formula; symmetry; system; theory; remark; result
vapor-phase ligand metathesis of WF6 with Ga(CH3)3 giving W(CH3)F5 and Ga(CH3)2F; -; -; PBE0-D3(BJ)//ωB97X-D3(BJ) (ωB97X-V for some structures); not checked against measurements; ΔH‡ (298 K, singlet path, vs. separated reactants) 53.3 kJ/mol
a-InGaZnO (In:Ga:Zn = 1:1:4); -; "O atom (bonded to 2 In and 2 Zn; 3.36 Å from the defect) at an O vacancy (charge 0; the missing O was bonded to 2 In and 2 Zn; nearest metals In at 1.5 Å, Zn at 1.8 Å, Zn at 2.2 Å, Ga at 3.0 Å and In at 3.1 Å)"; LAK on r2SCAN geometries; "such values missed their lab check; a learned potential made the glass"; ¹⁷O quadrupolar coupling constant C_Q 1.41 MHz
amorphous Ga-Zn oxide (Ga:Zn = 1:1); -; "O atom (bonded to 2 Ga and 1 Zn; 2.68 Å from the defect) at an O vacancy holding one H (charge +1; as H on metal; the missing O was bonded to 2 Ga and 2 Zn; nearest metals Ga at 1.8 Å, Ga at 2.1 Å, Zn at 2.4 Å, Zn at 2.4 Å and Zn at 3.5 Å)"; HSE06 on r2SCAN geometries; "such values missed their lab check; a learned potential made the glass"; ¹⁷O quadrupolar coupling constant C_Q 5.22 MHz
bare monoclinic ZrO2(-111); -; "I atom (in I3Ti; bonded to Ti, and to Zr of the surface) of reacted TiI4 (split into I3Ti (on O and Zr) and I (on Zr)), coverage 0.75 per nm²"; r2SCAN ΔSCF on r2SCAN+rVV10 geometries; "its lab check passed, but had no case like this; other products may be lower"; BE(I 3d5/2) relative to E_vac of the surface prior to adsorption (single-line experimental calibration) 624.55 eV
O vacancy in the near-interface region of crystalline monoclinic HfO2(001) on amorphous SiO2; -; 5.9 Å into the monoclinic HfO2 from interface 2, total charge +1, reaction: H in the O vacancy → the vacancy + H on a nearby anion; r2SCAN meta-GGA; "one path at one site in one model; the end is hardly a minimum; the products have a lower arrangement; only H's modes are counted, with one too many at the saddle; not checked against measurements"; "vibrational zero-point term in the forward activation barrier for ¹H 0.073 eV; zero-point energy of the transition state minus that of the reactant state, with deuterium 0.052 eV; ΔZPE‡_rev (H) -0.031 eV; zero-point energy correction to the reverse barrier for deuterium -0.022 eV; ΔE_ZPE (reaction, H) 0.104 eV; difference in zero-point energy between products and reactants, with deuterium 0.073 eV"
Pt2Si; I4/mmm; free-standing 0.45 nm diameter [100] nanowire, 4 atoms per repeat, as Pt2Si2; r2SCAN meta-GGA; -; "mean relative bond-length change Δd/d_0 on relaxing the ideal bulk-truncated structure -4.6 %; maximum internuclear distance across the wire 3.3 Å"
hydroxylated hexagonal La2O3(0001), with 10.0 OH per nm²; -; "F atom (bonded to Mo; accepting an H bond from O; one of 4 alike) of intact adsorbed MoF6, coverage 0.83 per nm²"; r2SCAN on r2SCAN+rVV10 geometries; "one of several forms of this termination; the surface is metastable, as it has a lower form; a bond of the surface opens"; "F Bader charge (ground state) -0.62 e; spread of initial-state F 1s binding-energy shifts over like sites (maximum minus minimum) 0.38 eV"
wurtzite AlN with 12.5% Zn and 4.17% W on the cation sublattice; -; stress-free, one quasi-random Al40Zn6W2N48 cell, lowest unconstrained path found for polarization reversal in 48 formula units; r2SCAN+rVV10; -; "transition-state volume per cation 21.90 Å3; ratio of lattice constants c/a at the transition state 1.619; theoretical E_g (at the transition state) 0.99 eV"
amorphous In-Ga oxide (In:Ga = 1:2); -; "Ga atom (neighbours O at 1.75, 1.79 and 1.82 Å; nearest metal Ga at 2.84 Å; 2.15 Å from the defect) at an O vacancy (charge +2; the missing O was bonded to 2 Ga; nearest metals Ga at 2.2 Å, Ga at 2.7 Å, Ga at 2.9 Å, In at 3.4 Å and In at 3.5 Å)"; r2SCAN meta-GGA; "such values missed their lab check; a learned potential made the glass"; "⁷¹Ga quadrupole coupling constant (C_Q) 62.0 MHz; EFG tensor asymmetry 0.48"
reaction N2* → 2 N* on Si-terminated tetragonal WSi2(112) precovered with 14.5 Si per nm²; -; 1.24 nm² cell; optB88-vdW//rev-vdW-DF2; "not checked against measurements; the surface itself rearranges; the layer rearranges into a lower form than its reference; an adsorbed state may be short-lived; the search may have missed a lower arrangement of the layer"; reaction energy E_rxn, non-interacting separate adsorbates -3.13 eV
gas-phase protolysis Ru(Me-amd)2(CO)2 + CH3OH → Ru(Me-amd)(CH3O)(CO)2 + HMe-amd; -; HMe-amd: N,N'-dimethylacetamidine, Me-amd: N,N'-dimethylacetamidinate; ωB97M-V//ωB97X-D3(BJ); "this method missed its lab check on activation energies; the saddle lies below the separated products"; ΔH‡ (298 K, singlet path, vs. separated reactants) 29.5 kJ/mol
Ti(CH3NCH2)(N(CH3)2)3 adsorbed on Si/Ti-terminated C54-TiSi2(131) (axes a < b < c); -; -; optB88-vdW//rev-vdW-DF2; the same calculation in rev-vdW-DF2 missed its lab check; formation energy referenced to solid Ti and gas-phase CH4, NH3 and H2 2.49 eV
paraguanajuatite (dibismuth triselenide); -; Ga_{Bi} center, with the pure elements as reservoirs; rev-vdW-DF2 with HSE06 band edges; not checked against measurements; "formation energy ΔE_f with the Fermi level at the center of the bandgap 0.12 eV; favoured charge state with the Fermi energy at the middle of the band gap 0.00 e"
Ge(110), with one H on each top Ge atom; -; etch step (*Ge)(*GeH)2Ge• + CHF3(g) → (*Ge)(*GeH)2GeF + CHF2(g) (the dangling bond taking F from CHF3), 1.36 nm² cell; transition-state theory on r2SCAN+rVV10; "this method missed its lab check on barriers; semilocal DFT tends to lower or remove radicals' barriers"; "log₁₀ of the barrier-crossing rate (s⁻¹ per free site) from the gas phase at 25 °C and 1 Torr -17.2; log₁₀ of the barrier-crossing rate (s⁻¹ per free site) from the gas phase at 250 °C and 1 Torr -8.5; log₁₀ of the barrier-crossing rate (s⁻¹ per free site) from the gas phase at 600 °C and 1 Torr -3.6; log₁₀ of the surface reaction rate constant k (s⁻¹) from the adsorbed state at 25 °C -9.3; log₁₀ of the surface reaction rate constant k (s⁻¹) from the adsorbed state at 250 °C 0.3"
reaction Ru(CH3)Cp(CO)2* → Ru(CH2)Cp(CO)2* + H* on Ru(0001) precovered with 7.5 NH per nm²; -; 1.59 nm² cell; RPBE//rev-vdW-DF2; the layer has a lower arrangement that the search missed; "TS energy vs. gas-phase reactant 1.87 eV; change in transition-state energy from the clean surface, with both energies relative to the gas 1.88 eV"
a free-standing (110) film of 8 cation layers cut from monoclinic (P21/c) HfO2; -; with 3 HCl taken up on each face per 38 Å² cell; r2SCAN+rVV10; not checked against measurements; "cation interlayer relaxation Δd_1,2 vs. bulk (counted from the surface inward, top and bottom averaged) 6.2 %; cation interlayer relaxation Δd_2,3 vs. bulk (counted from the surface inward, top and bottom averaged) -3.0 %; cation interlayer relaxation Δd_3,4 vs. bulk (counted from the surface inward, top and bottom averaged) 3.1 %; cation interlayer relaxation Δd_4,5 vs. bulk (counted from the surface inward, top and bottom averaged) -1.5 %"